Simulation summary

r2SCAN+rVV10 run on ThPo2Cl2 (C2/m) finished: band centre from the Fermi level (filled shells, Cl 3p) = -4.75 eV
r2SCAN run on Y2MgCBi (P4/mmm) finished: band centre from the Fermi level (filled shells, Bi 6p) = -3.54 eV
r2SCAN run on Mo6SbS8 (R-3) finished: band centre from the Fermi level (filled shells, S 3p) = -3.88 eV
r2SCAN+rVV10 run on Mo3InSe3 (P63/m) finished: band centre from the Fermi level (filled shells, Se 4p) = -4.10 eV
r2SCAN run on Lu2ReC2 (Pnma) finished: band centre from the Fermi level (filled shells, C 2p) = -3.63 eV
r2SCAN+rVV10 run on Bi3Ga4As (R3m) finished: band centre from the Fermi level (filled shells, Bi 6p) = -3.03 eV, electrons per atom (filled shells, As 4s) = 1.5, band centre from the Fermi level (filled shells, As 4s) = -11.47 eV, electrons per atom (filled shells, As 4p) = 3.5, band centre from the Fermi level (filled shells, As 4p) = -3.58 eV
r2SCAN+rVV10 run on Cu2UBa2As4 (C2/m) finished: band centre from the Fermi level (filled shells, Cu 3d) = -2.70 eV, electrons per atom (filled shells, As 4s) = 1.6, band centre from the Fermi level (filled shells, As 4s) = -10.15 eV, electrons per atom (filled shells, As 4p) = 4.1, band centre from the Fermi level (filled shells, As 4p) = -2.14 eV
r2SCAN+rVV10 run on Ba2Sn2Sb2P (C2/m) finished: band centre from the Fermi level (filled shells, Sb 5s) = -8.56 eV, electrons per atom (filled shells, Sb 5p) = 4.0, band centre from the Fermi level (filled shells, Sb 5p) = -1.69 eV, electrons per atom (filled shells, P 3p) = 4.4, band centre from the Fermi level (filled shells, P 3p) = -1.98 eV
r2SCAN+rVV10 run on GeI3Br4 (Amm2) finished: band centre from the Fermi level (filled shells, Br 4p) = -3.34 eV
r2SCAN+rVV10 run on Bi2SnLa6Te3 (C2/m) finished: band centre from the Fermi level (filled shells, Sn 5p) = -1.35 eV, electrons per atom (filled shells, Bi 6s) = 1.6, band centre from the Fermi level (filled shells, Bi 6s) = -10.81 eV, electrons per atom (filled shells, Bi 6p) = 3.7, band centre from the Fermi level (filled shells, Bi 6p) = -2.27 eV, electrons per atom (filled shells, Te 5s) = 1.6
r2SCAN run on InIrSb (F-43m) finished: band centre from the Fermi level (filled shells, Sb 5s) = -9.87 eV, electrons per atom (filled shells, Sb 5p) = 3.1, band centre from the Fermi level (filled shells, Sb 5p) = -4.08 eV
r2SCAN+rVV10 run on AgMgSnSe4 (Imma) finished: band centre from the Fermi level (filled shells, Se 4p) = -2.27 eV
r2SCAN+rVV10 run on K2CrNpTe4 (P2/m) finished: band centre from the Fermi level (filled shells, Np 5f) = -0.97 eV, electrons per atom (filled shells, Te 5s) = 1.7, band centre from the Fermi level (filled shells, Te 5s) = -10.98 eV, electrons per atom (filled shells, Te 5p) = 4.7, band centre from the Fermi level (filled shells, Te 5p) = -2.57 eV
r2SCAN run on SnAgSe2 (R-3m) finished: band centre from the Fermi level (filled shells, Se 4p) = -3.36 eV
r2SCAN run on Y2AsSe (I41/amd) finished: band centre from the Fermi level (filled shells, Se 4p) = -5.04 eV
r2SCAN run on CsCl-type NpAs (Pm-3m) finished: band centre from the Fermi level (filled shells, As 4p) = -2.74 eV